| Formula | Space group | Method | Magnetic moment [μ_B/atom] |
|---|---|---|---|
| BiMnGeO5 | C2/c | r2SCAN+U | 0.00 |
| B19 TiAu | Pmma | r2SCAN | 0.00 |
| Cs2ReBr6 | Fm-3m | r2SCAN+rVV10 | 0.00 |
| HgNp(SO4)2 | P-3m1 | r2SCAN+rVV10 | 0.00 |
| LaRhIrO6 | P-31c | r2SCAN | 0.00 |
| WMn2Pd9 | P4/mmm | r2SCAN | 0.00 |
| La7YCo3 | P3m1 | r2SCAN | 0.04 |
| KNpVBr6 | P-31c | r2SCAN+U | 0.78 |